First-principles data

When NaMgSbCl6 (space group No. 163) is calculated with r2SCAN+rVV10 shifted to the HSE06 gap, the photon energy at which the direct absorption coefficient reaches 1 μm⁻¹ is 4.35 eV, the calculated optical absorption onset relative to Eg is 0.11 eV, the photon energy at which the direct absorption coefficient reaches 10 μm⁻¹ is 4.40 eV, the direct-transition absorption coefficient α(589 nm) is 0.00 per μm and the photovoltaic efficiency limit of a 0.5 μm film from direct optical transitions is 0.0 %. When Mg(NH3)2Br2 (space group No. 62) is calculated with r2SCAN+rVV10 shifted to the HSE06 gap, the photon energy at which the direct absorption coefficient reaches 1 μm⁻¹ is 5.73 eV, the calculated optical absorption onset relative to Eg is 0.13 eV, the photon energy at which the direct absorption coefficient reaches 10 μm⁻¹ is 6.60 eV, the direct-transition absorption coefficient α(589 nm) is 0.00 per μm and the photovoltaic efficiency limit of a 0.5 μm film from direct optical transitions is 0.0 %. When terbium thiophosphate (space group No. 142) is calculated with r2SCAN shifted to the HSE06 gap (remark: 4f levels left out), the photon energy at which the direct absorption coefficient reaches 1 μm⁻¹ is 3.27 eV, the calculated optical absorption onset relative to Eg is 0.05 eV, the photon energy at which the direct absorption coefficient reaches 10 μm⁻¹ is 4.12 eV, the direct-transition absorption coefficient α(589 nm) is 0.00 per μm and the photovoltaic efficiency limit of a 0.5 μm film from direct optical transitions is 2.2 %. When Cs2Hf2O5 (space group C2/m) is calculated with r2SCAN shifted to the HSE06 gap, the photon energy at which the direct absorption coefficient reaches 1 μm⁻¹ is 6.16 eV, the calculated optical absorption onset relative to Eg is 0.75 eV, the photon energy at which the direct absorption coefficient reaches 10 μm⁻¹ is 6.50 eV, the direct-transition absorption coefficient α(589 nm) is 0.00 per μm and the photovoltaic efficiency limit of a 0.5 μm film from direct optical transitions is 0.0 %. We ran r2SCAN shifted to the HSE06 gap on Ag2UO2(SeO3)2 (space group P21/c) and found that its photon energy at which the direct absorption coefficient reaches 1 μm⁻¹ is 3.29 eV, its calculated optical absorption onset relative to Eg is 0.02 eV, its photon energy at which the direct absorption coefficient reaches 10 μm⁻¹ is 3.60 eV, its direct-transition absorption coefficient α(589 nm) is 0.00 per μm and its photovoltaic efficiency limit of a 0.5 μm film from direct optical transitions is 2.2 %. When Na2LiCeI6 (space group No. 146) is calculated with r2SCAN+U shifted to the HSE06 gap, the photon energy at which the direct absorption coefficient reaches 1 μm⁻¹ is 4.82 eV, the calculated optical absorption onset relative to Eg is 0.65 eV, the photon energy at which the direct absorption coefficient reaches 10 μm⁻¹ is 5.76 eV, the direct-transition absorption coefficient α(589 nm) is 0.00 per μm and the photovoltaic efficiency limit of a 0.5 μm film from direct optical transitions is 0.0 %. When CsK2CeI6 (space group No. 146) is calculated with r2SCAN+U shifted to the HSE06 gap, the photon energy at which the direct absorption coefficient reaches 1 μm⁻¹ is 5.03 eV, the calculated optical absorption onset relative to Eg is 0.63 eV, the photon energy at which the direct absorption coefficient reaches 10 μm⁻¹ is 5.97 eV, the direct-transition absorption coefficient α(589 nm) is 0.00 per μm and the photovoltaic efficiency limit of a 0.5 μm film from direct optical transitions is 0.0 %. We ran r2SCAN+rVV10 shifted to the HSE06 gap on Li2NpBr6 (space group No. 162) and found that its photon energy at which the direct absorption coefficient reaches 1 μm⁻¹ is 3.15 eV, its calculated optical absorption onset relative to Eg is 0.15 eV, its photon energy at which the direct absorption coefficient reaches 10 μm⁻¹ is 4.05 eV, its direct-transition absorption coefficient α(589 nm) is 0.00 per μm and its photovoltaic efficiency limit of a 0.5 μm film from direct optical transitions is 2.1 %. When Li2MgPdF6 (space group P1) is calculated with r2SCAN shifted to the HSE06 gap, the photon energy at which the direct absorption coefficient reaches 1 μm⁻¹ is 3.72 eV, the calculated optical absorption onset relative to Eg is 0.06 eV, the photon energy at which the direct absorption coefficient reaches 10 μm⁻¹ is 6.16 eV, the direct-transition absorption coefficient α(589 nm) is 0.00 per μm and the photovoltaic efficiency limit of a 0.5 μm film from direct optical transitions is 0.4 %. We ran r2SCAN+rVV10 shifted to the HSE06 gap on K2PmSmS4 (space group No. 10) (remark: 4f levels left out) and found that its photon energy at which the direct absorption coefficient reaches 1 μm⁻¹ is 3.65 eV, its calculated optical absorption onset relative to Eg is 0.52 eV, its photon energy at which the direct absorption coefficient reaches 10 μm⁻¹ is 3.75 eV, its direct-transition absorption coefficient α(589 nm) is 0.00 per μm and its photovoltaic efficiency limit of a 0.5 μm film from direct optical transitions is 0.6 %. We ran r2SCAN shifted to the HSE06 gap on Cs3MgZn2F9 (space group No. 164) and found that its photon energy at which the direct absorption coefficient reaches 1 μm⁻¹ is 7.50 eV, its calculated optical absorption onset relative to Eg is 0.29 eV, its photon energy at which the direct absorption coefficient reaches 10 μm⁻¹ is 8.10 eV, its direct-transition absorption coefficient α(589 nm) is 0.00 per μm and its photovoltaic efficiency limit of a 0.5 μm film from direct optical transitions is 0.0 %. When Tl2BaP4O12 (space group No. 82) is calculated with r2SCAN shifted to the HSE06 gap + spin-orbit coupling, the photon energy at which the direct absorption coefficient reaches 1 μm⁻¹ is 5.51 eV, the calculated optical absorption onset relative to Eg is 0.27 eV, the photon energy at which the direct absorption coefficient reaches 10 μm⁻¹ is 5.56 eV, the direct-transition absorption coefficient α(589 nm) is 0.00 per μm and the photovoltaic efficiency limit of a 0.5 μm film from direct optical transitions is 0.0 %. When KLiTcCl6 (space group No. 163) is calculated with r2SCAN+rVV10 shifted to the HSE06 gap, the photon energy at which the direct absorption coefficient reaches 1 μm⁻¹ is 3.40 eV, the calculated optical absorption onset relative to Eg is 0.08 eV, the photon energy at which the direct absorption coefficient reaches 10 μm⁻¹ is 3.53 eV, the direct-transition absorption coefficient α(589 nm) is 0.00 per μm and the photovoltaic efficiency limit of a 0.5 μm film from direct optical transitions is 1.3 %. When nickel fluoride (space group No. 60) is calculated with r2SCAN+U shifted to the HSE06 gap, the photon energy at which the direct absorption coefficient reaches 1 μm⁻¹ is 6.23 eV, the calculated optical absorption onset relative to Eg is 0.16 eV, the photon energy at which the direct absorption coefficient reaches 10 μm⁻¹ is 6.54 eV, the direct-transition absorption coefficient α(589 nm) is 0.00 per μm and the photovoltaic efficiency limit of a 0.5 μm film from direct optical transitions is 0.0 %. When C2H14N2O6P2 (space group No. 14) is calculated with r2SCAN+rVV10 shifted to the HSE06 gap, the photon energy at which the direct absorption coefficient reaches 1 μm⁻¹ is 8.25 eV, the calculated optical absorption onset relative to Eg is 0.34 eV, the photon energy at which the direct absorption coefficient reaches 10 μm⁻¹ is 8.59 eV, the direct-transition absorption coefficient α(589 nm) is 0.00 per μm and the photovoltaic efficiency limit of a 0.5 μm film from direct optical transitions is 0.0 %. We ran r2SCAN shifted to the HSE06 gap on SrPbAc2O6 (space group No. 146) and found that its photon energy at which the direct absorption coefficient reaches 1 μm⁻¹ is 3.87 eV, its calculated optical absorption onset relative to Eg is 0.42 eV, its photon energy at which the direct absorption coefficient reaches 10 μm⁻¹ is 4.13 eV, its direct-transition absorption coefficient α(589 nm) is 0.00 per μm and its photovoltaic efficiency limit of a 0.5 μm film from direct optical transitions is 0.1 %. We ran r2SCAN shifted to the HSE06 gap on Na2CaPuF8 (space group No. 119) and found that its photon energy at which the direct absorption coefficient reaches 1 μm⁻¹ is 6.02 eV, its calculated optical absorption onset relative to Eg is 2.11 eV, its photon energy at which the direct absorption coefficient reaches 10 μm⁻¹ is 6.27 eV, its direct-transition absorption coefficient α(589 nm) is 0.00 per μm and its photovoltaic efficiency limit of a 0.5 μm film from direct optical transitions is 0.0 %. We ran r2SCAN shifted to the HSE06 gap on zinc metavanadate (space group No. 162) and found that its photon energy at which the direct absorption coefficient reaches 1 μm⁻¹ is 2.87 eV, its calculated optical absorption onset relative to Eg is 0.11 eV, its photon energy at which the direct absorption coefficient reaches 10 μm⁻¹ is 3.07 eV, its direct-transition absorption coefficient α(589 nm) is 0.00 per μm and its photovoltaic efficiency limit of a 0.5 μm film from direct optical transitions is 5.8 %. We ran r2SCAN shifted to the HSE06 gap on K3Mg2PdF9 (space group No. 164) and found that its photon energy at which the direct absorption coefficient reaches 1 μm⁻¹ is 4.28 eV, its calculated optical absorption onset relative to Eg is 0.07 eV, its photon energy at which the direct absorption coefficient reaches 10 μm⁻¹ is 6.81 eV, its direct-transition absorption coefficient α(589 nm) is 0.00 per μm and its photovoltaic efficiency limit of a 0.5 μm film from direct optical transitions is 0.0 %. We ran r2SCAN+rVV10 shifted to the HSE06 gap on FrRbI2 (space group No. 166) and found that its photon energy at which the direct absorption coefficient reaches 1 μm⁻¹ is 4.72 eV, its calculated optical absorption onset relative to Eg is 0.02 eV, its photon energy at which the direct absorption coefficient reaches 10 μm⁻¹ is 5.48 eV, its direct-transition absorption coefficient α(589 nm) is 0.00 per μm and its photovoltaic efficiency limit of a 0.5 μm film from direct optical transitions is 0.0 %. When Sc(SeO3)Br (space group No. 62) is calculated with r2SCAN shifted to the HSE06 gap, the photon energy at which the direct absorption coefficient reaches 1 μm⁻¹ is 4.84 eV, the calculated optical absorption onset relative to Eg is 0.02 eV, the photon energy at which the direct absorption coefficient reaches 10 μm⁻¹ is 5.03 eV, the direct-transition absorption coefficient α(589 nm) is 0.00 per μm and the photovoltaic efficiency limit of a 0.5 μm film from direct optical transitions is 0.0 %. When CsFe(SeO3)(SeO4) (space group No. 155) is calculated with r2SCAN+U shifted to the HSE06 gap, the photon energy at which the direct absorption coefficient reaches 1 μm⁻¹ is 3.66 eV, the calculated optical absorption onset relative to Eg is 0.02 eV, the photon energy at which the direct absorption coefficient reaches 10 μm⁻¹ is 3.70 eV, the direct-transition absorption coefficient α(589 nm) is 0.00 per μm and the photovoltaic efficiency limit of a 0.5 μm film from direct optical transitions is 0.7 %. When C14H11NO4S (space group No. 2) is calculated with r2SCAN+rVV10 shifted to the HSE06 gap, the photon energy at which the direct absorption coefficient reaches 1 μm⁻¹ is 4.31 eV, the calculated optical absorption onset relative to Eg is 0.99 eV, the photon energy at which the direct absorption coefficient reaches 10 μm⁻¹ is 4.69 eV, the direct-transition absorption coefficient α(589 nm) is 0.00 per μm and the photovoltaic efficiency limit of a 0.5 μm film from direct optical transitions is 0.4 %. When C14H14N4 (space group P-1) is calculated with r2SCAN+rVV10 shifted to the HSE06 gap, the photon energy at which the direct absorption coefficient reaches 1 μm⁻¹ is 4.38 eV, the calculated optical absorption onset relative to Eg is 0.07 eV, the photon energy at which the direct absorption coefficient reaches 10 μm⁻¹ is 4.45 eV, the direct-transition absorption coefficient α(589 nm) is 0.00 per μm and the photovoltaic efficiency limit of a 0.5 μm film from direct optical transitions is 0.0 %.